First-principles data

Si(111), with one H on each top Si atom, then modified (added HCl: 5.2 per nm²), recoil ejection of SiCl3 from the surface, kick along the outward normal to the group SiCl3 as a whole, which has 1 Si-Si bond to the surface and whose Si lies 1.72 Å below the highest atom, 1.15 nm² cell at 0 K, one trajectory after a recoil of 6.102 eV by r²SCAN molecular dynamics => net spin moment inside the atomic spheres of the SiCl3 at 185.59 fs 0.00 μB